Simulation summary

Crystal  Symmetry  System  Method  Remark  Isotropic hyperfine constant a(²⁹Si) [MHz]  A_dip(²⁹Si) (A∥ = A_iso + 2A_dip) [MHz]
diamond cubic elemental silicon  Fd-3m  Cl on a lattice site (Cl_{Si}), charge +2, spin 1/2, about C2v symmetry, nucleus: Si with 4 Si at 2.35 to 2.37 Å, 3.54 Å from the atom with the most spin, mean of 4 alike  r²SCAN on HSE06 geometries  the isotropic part lacks core polarization  -15.4  -0.73
3C-carborundum  -  C self-interstitial (C_{i}), 3C polytype, charge 0, spin 1, about D2d symmetry, nucleus: Si with 4 C at 1.78 to 1.89 Å, 1.78 Å from the atom with the most spin, mean of 4 alike  DD-PBE0 on HSE06 geometries  the isotropic part lacks core polarization  -49.4  -4.26